First-principles data

r²SCAN gives a substitutional gold dopant neighboring a substitutional nitrogen dopant in Si (charge state 0, C_3v symmetry) (remark: the ground state's spin is unsure; another spin is lower in r2SCAN) a mean distance from N to 3 Si neighbours (for the defect's N, 64-site cell, one k-point) of 1.859 Å and a net spin moment of 2 μB.

rev-vdW-DF2 gives B_Co in CoSi(100) (Co/Si-terminated, site depth 0.9 Å) (B moves off-site on relaxation) (remark: this method missed its lab check on pure metals; the clean slab may be magnetic) a substitution energy (B taken from gaseous BH3 minus 3/2 H2, Co returned to ferromagnetic solid Co) of 1.27 eV.

HSE06 ΔSCF on r²SCAN+rVV10 geometries predicts that an Al atom (in AlClHO; bonded to O and Cl, and to 2 O of the surface) of the adsorbed product of the step O-AlCl2* + H2O → O-AlCl(OH)* + HCl (earlier: AlCl3 monomer binds at O-H and loses Cl as HCl) on non-crystalline InGaZnO4 carrying 6.9 OH per nm² of surface (surface coverage 0.86 nm⁻²) (remark: not checked against measurements; one small patch, and a learned potential made the glass; the surface is metastable, as it has a lower form; the product may have lower forms) has a core-level Al 2p3/2 binding-energy shift (relative to Al bonded to 3 Cl in gaseous AlCl3) of -4.10 eV.

LDA on r²SCAN+rVV10 geometries predicts that a t-ZrO2 (110) slab in vacuum (P42/nmc, 6 cation layers) (Miller indices referred to a 3.6 × 3.6 × 5.2 Å cell, 1 HF adsorbed per 26 Å² surface cell on each side) (remark: not checked against measurements) has an energy of the crystal that it was cut from relative to the bulk monoclinic (P21/c) phase of 54.7 meV per cation.

transition-state theory on optB88-vdW//r²SCAN+rVV10 predicts that HfCl4 adsorbed on a full inhibitor layer of p-toluidine (bound by toluidine → C7H8N* + ½ H2; 2.0 per nm²), less one molecule per cell, on bare W(110) (1.48 nm² cell) (remark: not checked against measurements; with estimated vibrations) has a Arrhenius activation energy of molecular desorption (250 °C) of 3.17 eV, a log10 of the rate constant of molecular desorption in s⁻¹ (150 °C) of -19.5, a log10 of the rate constant of molecular desorption in s⁻¹ (250 °C) of -12.3 and a log10 of the rate constant of molecular desorption in s⁻¹ (350 °C) of -7.4.

HISS + transition-state theory with a kT/h prefactor gives a Si dangling bond (backed by two Si and one Ge, a model of the Pb1 centre) near the interface of SiO2 on biaxially strained Si0.5Ge0.5(001) (in-plane lattice constant of Si) (1.0 Å into the Si0.5Ge0.5 from interface 1, total charge +1, reaction: Si-H → bare Si + H in a nearby bond) (remark: one path at one site in one model; the same calculation in HSE06 missed its lab check) a log10 of the zero-point-corrected reverse rate per second (at 125 °C) of 4.5 and a log10 of the zero-point-corrected reverse rate per second (at 400 °C) of 8.1.

r²SCAN predicts that a tantalum interstitial defect in beta-Si3N4 (remark: the spin is unsure; a lower state may be missing) has a unpaired electrons (charge +4) of 1, a unpaired electrons (charge +3) of 2, a unpaired electrons (charge +2) of 3, a unpaired electrons (charge +1) of 2, a unpaired electrons (charge 0) of 1 and a unpaired electrons (charge -1) of 0.0.

ωB97M-V//PBE0-D3(BJ) gives the gas-phase reaction GeMe3(OEt) → GeHMe3 + MeCHO (remark: not checked against measurements) an activation enthalpy at 298 K (one step) of 254.9 kJ/mol, a Gibbs energy of activation at 298 K and 1 bar (one step) of 257 kJ/mol, a Gibbs energy of activation at 500 K and 1 bar (one step) of 258 kJ/mol and a Gibbs energy of activation at 700 K and 1 bar (one step) of 258 kJ/mol.